Compound  Symmetry  Case  Functional  Remark  Result
the gas-phase dissociative ionization e⁻ + GaMe(NMe2) → GaMe + NMe2⁺ (rearranged) + 2 e⁻  -  -  B2GP-PLYP-D3(BJ)//ωB97X-D3(BJ)  not checked against measurements  Eth (thermochemical, 0 K) 7.36 eV
hydroxylated monoclinic HfO2(001), with 7.6 bridging OH per nm², then modified (OH replaced by F: 0.9 per nm²)  -  recoil ejection of F from the surface, F atom 0.60 Å below the topmost atom, with 2 F-Hf bonds to the surface, 9.518 eV recoil along the outward surface normal, 1.06 nm² cell, 0 K, single trajectory  r2SCAN molecular dynamics  the fragment may still share charge with the slab where its flight was stopped  outward normal displacement of F at t = 48.25 fs 3.56 Å; outward normal displacement of F at t = 57.25 fs 4.07 Å
α-Al2O3  R-3c, #167  La_Al-C_O associate, charge +1, spin 1/2, about C1 symmetry, nucleus: Al with 4 O at 1.75 to 2.14 Å and 1 C at 1.94 Å, 1.94 Å from the atom with the most spin  DD-PBE0 on HSE06 geometries  this charge is never the stable one  Voronoi spin population of the atom 0.032 electrons
Ir  Fm-3m  Cu-O pair (Cu on Ir's site and O off-centre on a vacant Ir site), 108-site supercell, 4.85 Å apart, on lattice sites 4.72 Å apart, sharing no host neighbours, O beside 3 Ir  RPBE on rescaled r2SCAN geometries  the same calculation in r2SCAN missed its lab check on indium's pairs in Cu and Ag; may include binding to the vacancy beside O  binding energy of the complex (positive if association is favoured) 0.033 eV
diamond-cubic Ge  -  Cr_i defect, at the measured lattice, charge +1, spin 5/2, about Td symmetry, nucleus: Ge with 4 Ge at 2.43 to 2.44 Å, 5.01 Å from the atom with the most spin, mean of 4 alike  DD-PBE0 on HSE06 geometries  the isotropic part lacks core polarization  isotropic ⁷³Ge hyperfine constant -2.55 MHz; ⁷³Ge dipolar hyperfine constant T (A∥ = a_iso + 2T) -0.05 MHz
amorphous In-Ga-Zn oxide (In:Ga:Zn = 3:1:1)  -  O atom (bonded to 3 In and 1 Zn; 3.75 Å from the defect) at interstitial H (charge -1; as H on metal; nearest metals Zn at 1.9 Å, In at 1.9 Å, In at 2.1 Å, In at 3.1 Å and In at 3.2 Å)  LAK on r2SCAN geometries  such values missed their lab check; a learned potential made the glass; usually not the lowest form at this charge; includes a lasting rearrangement of the glass  ¹⁷O quadrupolar coupling constant C_Q 2.27 MHz
isolated graphene monolayer  -  one impact of a neutral 25 eV F atom, incident at 90° to the surface plane, undeflected path 1.10 Å from one C and 1.11 Å from a second, both in the topmost layer, target temperature 0 K, depth increasing inward from the highest host atom  r2SCAN molecular dynamics  one trajectory, not a mean  E_kin of the slab at 35.2 fs 7.26 eV; E_kin of the slab at 46.2 fs 7.68 eV; E_kin of the slab at 68.6 fs 8.45 eV; E_kin of the slab at 77.2 fs 8.24 eV; E_kin of the slab at 85.9 fs 9.07 eV; E_kin of the slab at 104.3 fs 9.21 eV
bare monoclinic ZrO2(-111)  -  F atom (bonded to N; one of 3 alike) of intact adsorbed NF3, coverage 0.75 per nm²  HSE06 ΔSCF on r2SCAN+rVV10 geometries  not checked against measurements; at best metastable, as a reacted form is lower; less sure, as electrons probably drifted into a level that the hole pulls down  F 1s XPS chemical shift referenced to the F atom bonded to N in the free NF3 molecule -0.79 eV
Ni(CH3CH(CH3)NC(CH3)NC(CH3)CH3) adsorbed on Al-terminated NiAl(100)  -  -  r2SCAN+rVV10//rev-vdW-DF2  the same calculation in rev-vdW-DF2 missed its lab check  formation energy (reference phases: Ni(s), CH4(g), NH3(g), H2(g)) 5.32 eV
OH-terminated α-cristobalite SiO2(101) bearing 4.9 single Si–OH groups per square nanometer  -  C atom (in C5H5MgO3; bonded to H, 2 C and Mg) of the adsorbed product of the step O-Mg(C5H5)* + O3 → O-Mg(C5H5O3)* (earlier: MgCp2 binds at O-H and loses Cp as CpH), surface concentration Γ = 0.61 nm⁻²  HSE06 ΔSCF on r2SCAN+rVV10 geometries  not checked against measurements; the product may have lower forms  ΔBE(C 1s) vs. C bonded to H, 2 C and Mg in MgCp2(g) -1.61 eV
near-interfacial V_O in Si0.75Ge0.25(001)/SiO2/HfO2 (Si0.75Ge0.25 pseudomorphic to Si)  -  0.7 Å into the amorphous SiO2 from interface 1, the upper (001) face of Si0.75Ge0.25 against SiO2, total charge 0, reaction: Si-Si + HF → Si-F + H-Si  RPBE + transition-state theory with a kT/h prefactor  one path at one site in one model; the products have a lower arrangement; not checked against measurements  log10 of the ZPE-corrected reverse rate constant in s⁻¹ at 125 °C -17.1; log10 of the ZPE-corrected reverse rate constant in s⁻¹ at 400 °C -4.6
HF-modified H-Si(111) (originally one H on each top Si, 5.2 HF/nm² added)  -  recoil ejection of F from the surface, 1.15 nm² slab at 0 K, outermost F launched along the outward normal, 1 bond to substrate Si  r2SCAN+rVV10 on r2SCAN geometries  the same calculation in r2SCAN missed its lab check on differences between elements' cohesive energies  single-point removal energy of neutral F with no geometry optimization 6.80 eV
wurtzite GaN  -  Mg_Ga-Cd_Ga associate, charge 0, spin 1, about Cs symmetry, nucleus: Ga with 4 N at 1.92 to 1.95 Å, 3.82 Å from the atom with the most spin, mean of 2 alike  DD-PBE0 on HSE06 geometries  the isotropic part lacks core polarization  gallium-69 contact hyperfine constant -17.9 MHz; Ga-69 dipolar hyperfine constant A_dip (A∥ = A_iso + 2A_dip) 1.21 MHz
reaction Hf(MeCp)* → Hf* + (MeCp)* on Hf/N-terminated HfN(100)  -  -  harmonic transition-state theory on optB88-vdW//rev-vdW-DF2  the same calculation in rev-vdW-DF2 missed its lab check on barriers; DFT didn't follow the whole path  log10 of the forward rate coefficient in s⁻¹ at 200 °C 0.5; log10 of the forward rate coefficient in s⁻¹ at 300 °C 2.6; log10 of the forward rate coefficient in s⁻¹ at 400 °C 4.0; log10 of the reverse rate constant in s⁻¹ at 300 °C, per site at unit coverages 11.2
interstitial H near the interface of amorphous SiO2 on monolayer MoS2  -  0.4 Å into the monolayer MoS2 from interface 1, bonded to 1 O at charge +1, bonded to 1 S at charge -1  r2SCAN+rVV10  one site in one model; its depth differs with its charge; the same calculation in HSE06 missed its lab check  effective correlation energy U_eff at charge state 0 0.27 eV
CdTe (F-43m) with Br on 6.25% of the Te sites (9.0×10²⁰ cm⁻³)  -  periodic array of neutral dopants, at the undoped r2SCAN+rVV10 lattice, no spin-orbit coupling  TASK on r2SCAN geometries  the same calculation in HSE06 missed its lab check  calculated host band gap change from the same number of free electrons alone (jellium countercharge, no dopant atoms) -0.057 eV
Ti36Al54O10 as a non-crystalline solid  -  melt-and-quench method  DFT (PBEsol)  a learned potential made the glass  shortest O–O distance 2.38 Å; minimum O–Ti pair distance r_min 1.88 Å; minimum O–Al pair distance r_min 1.79 Å; shortest Ti–Ti distance 2.59 Å; minimum Ti–Al pair distance r_min 2.51 Å; shortest Al–Al distance 2.48 Å
InGaZnO4 (amorphous, OH coverage 6.9 nm⁻²)  -  reaction O-H* + ZrCp(NMe2)3 → O-Zr(C5H5)(NMe2)2* + HNMe2 (first ligand exchange), A_cell = 1.16 nm²  r2SCAN+rVV10  one patch of a glass that a learned potential made  TS bond length of the new H-N bond 1.35 Å; TS bond length of the new Zr-O bond 2.08 Å; TS bond length of the scissile O-H bond 1.18 Å; TS bond length of the scissile Zr-N bond 2.28 Å; TS imaginary frequency (lower bound) 1123 cm^-1
TiRu  Pm-3m, #221  vacancy-mediated gold diffusion, substituting for Ti, as a complex with a vacant Ti site  PBEsol on r2SCAN geometries  not checked against measurements; an upper bound; activation energies built on it missed their lab check  migration energy for three-dimensional diffusion 2.65 eV; highest saddle-point energy for solute jumps, relative to the most stable solute–vacancy pair 2.65 eV
a Ga vacancy near the interface of Si3N4 on the polar faces of Al0.25Ga0.75N  -  5.8 Å into the Al0.25Ga0.75N from interface 1, the metal face, (0001), of Al0.25Ga0.75N against Si3N4, at a site bonded to 4 N  HISS  one site in one model; the same calculation in HSE06 missed its lab check  0/-1 trap level above the Al0.25Ga0.75N valence band edge 1.95 eV; -1/-2 trap level above the Al0.25Ga0.75N valence band edge 2.54 eV; -2/-3 trap level above the Al0.25Ga0.75N valence band edge 2.93 eV
amorphous indium gallium zinc oxide with an atomic ratio of In:Ga:Zn = 3:2:1  -  O atom (neighbours Ga at 1.82 Å (which has 4 O), Ga at 1.83 Å (4 O), In at 2.11 Å (6 O)), defect-free, melt-quenched sample 4, broadened by 1 eV, energy scale aligned to the experimental peak of ZnO  r2SCAN with half a core hole  not checked against measurements; a learned potential made the glass  O K-edge XANES peak height (absolute cross section, peak 1 of 4) 0.59 Mb; O K-edge XAS peak cross-section (peak 2 of 4) 1.42 Mb; σ_abs at the 3rd of 4 O K-edge peaks 0.94 Mb; σ_peak (O K-edge, peak 4 of 4) 0.42 Mb
one Al adatom at the triangular-microfaceted B step of the Rh(111) surface  -  -  transition-state theory on RPBE with PBEsol's prefactor  the same calculation in r2SCAN+rVV10 missed its lab check on barriers  jump rate per path over the step edge to the lower terrace at 25 °C 6400 s⁻¹; jump rate per path over the step edge to the lower terrace at 100 °C 380000 s⁻¹; jump rate per path over the step edge to the lower terrace at 250 °C 3.9e+07 s⁻¹; jump rate per path over the step edge to the lower terrace at 400 °C 5.2e+08 s⁻¹
isolated ZnO(100) slab of 8 cation planes built from the B1 (Fm-3m) phase  -  2×2 supercell, 2 H2O adsorbed on each surface per 36 Å² cell  r2SCAN+rVV10  not checked against measurements  cation interlayer distance d_1,2, counted from the surface and averaged over the two sides of the slab 2.127 Å; cation interlayer distance d_2,3, counted from the surface and averaged over the two sides of the slab 2.135 Å; cation interlayer distance d_3,4, counted from the surface and averaged over the two sides of the slab 2.127 Å; cation interlayer distance d_4,5, counted from the surface and averaged over the two sides of the slab 2.127 Å
SiO2/Si0.5Ge0.5(001) interface with the Si0.5Ge0.5 strained to Si  -  Si dangling bond (backed by two Si and one Ge, a centre of the Pb family) with added OH near the interface, z = 0.9 Å into Si0.5Ge0.5, with z = 0 at interface 1  HSE06 hybrid DFT  one site in one model; the site was built around H, so may be tight; a lower structure may be missing; includes a wider rearrangement of the stack; not checked against measurements  passivation reaction energy (negative if exothermic) exchanging atoms with O2 molecules and H2 molecules at a Fermi level at mid-gap of Si0.5Ge0.5 -4.38 eV; passivation reaction energy (negative if exothermic) from H2O, releasing 1/2 H2, Fermi level at mid-gap of Si0.5Ge0.5 -1.77 eV
hexagonal La2O3  P-3m1  Zn on La's site, charge 0, spin 1/2, about Cs symmetry, nucleus: La with 7 O at 2.34 to 2.79 Å, 2.75 Å from the atom with the most spin, mean of 2 alike  r2SCAN on HSE06 geometries  a lower, rearranged state exists; the isotropic part lacks core polarization  isotropic HFCC for lanthanum-139 -17.3 MHz; ¹³⁹La dipolar hyperfine term A_dip (A∥ = A_iso + 2A_dip) -1.06 MHz
bare Nb(110) substrate  -  ordered monolayer of the amine C12H27N (R-NH2 → RNH2*, R = dodecyl), surface density 4.34 molecules per nm², 1 in each cell  rev-vdW-DF2  this kind of calculation missed its lab check; such tilts were far too large  inclination of the molecular tails to the surface normal 36 deg
wurtzite AlN  P63mc  Ga on Al's site next to Zn on Al's site, charge +1, spin 1, about Cs symmetry, nucleus: Al with 4 N at 1.87 to 1.91 Å, 1.91 Å from the atom with the most spin  HSE06 hybrid DFT  the isotropic part lacks core polarization  ²⁷Al principal hyperfine constant Aii (smallest in magnitude) -10.1 MHz; intermediate-magnitude principal value of the ²⁷Al hyperfine tensor -11.9 MHz; principal ²⁷Al hyperfine coupling of largest magnitude -12.1 MHz
WF on Si-terminated tetragonal WSi2(112) in the presence of preadsorbed fluorine (9.6 × 10¹⁴ atoms/cm²)  -  slab cell with a surface area of 1.24 nm²  rev-vdW-DF2  the surface itself rearranges; may include a further rebuilding of the surface  adsorbate net charge from Bader charge analysis 0.14 e; adsorption-induced work function shift Δφ 0.02 eV; highest adsorbate normal-mode frequency (harmonic approximation) 660 cm^-1
CoAl  Pm-3m  in tension along [110], other stresses relaxed  DFT (PBEsol)  past the first instability in r2SCAN  true tensile stress σ at ε = 27.5% 37.9 GPa; true tensile stress σ at ε = 30% 37.4 GPa; true tensile stress σ at ε = 32.5% 36.6 GPa
3C-SiC  -  Rh_Si defect, spin magnetic moments of 0 and 1 μB in charge states +1 and 0, respectively  DD-r2SCAN + one-dimensional multiphonon theory with HSE06 coupling  the carrier changes its orbital on the way; from an extrapolated curve; such values missed their lab check badly, and real capture can be far faster  electron trapping cross-section at 300 K, direct multiphonon mechanism, trap charge +1 before capture 1.3e-14 cm²
W  Im-3m, #229  random substitution of tungsten by palladium, concentration of 12.0 per 100 host sites, no thermal vibrations, isotropic average  LDA + Kubo-Greenwood on PBEsol geometries  -  residual (zero-temperature) resistivity 64.5 μΩ·cm; residual resistivity per unit defect concentration 5.4 μΩ cm per % of sites
Cr in hcp Ru at the symmetric tilt grain boundary with boundary plane (11-23) and rotation axis [1-100]  -  Ru substitutional site, 1.2 Å off the boundary plane, 1 solute/0.83 nm²  r2SCAN meta-GGA  this method missed its lab check  segregation energy relative to a substitutional site in bulk Ru (negative = favorable segregation) -0.25 eV